The (B_Ga + H_i) complex in zinc blende gallium arsenide [F-43m] (charge +1, Cs symmetry, local vibrational mode: the highest of 6, mainly a stretch of As-H) was studied in r2SCAN (remark: the structure may be metastable in r2SCAN; rough, as the stretch pulls hard on its neighbours), where its harmonic vibrational frequency equals 2014 1/cm, its harmonic wavenumber for a supercell of 64 lattice sites with single-k-point sampling equals 2044 1/cm and its harmonic LVM frequency ω after D-for-H substitution at the defect equals 1432 1/cm. Within ωB97M-V/SMD//B3LYP-D4 with 12 explicit outer waters plus a DLPNO-CCSD(T) correction found without them, the complex formation step C3H4N2 + [Co(H2O)6]³⁺ ⇌ [Co(C3H4N2)(H2O)5]³⁺ + H2O in aqueous medium (ligand, in any protonation state: imidazole) (remark: the same calculation in ωB97M-V/SMD missed its lab check; the method's mean absolute error on like measurements is 2.3 log units; a species may have a lower form) is found to have a log10 of the complex formation constant at 25 °C of 12.5.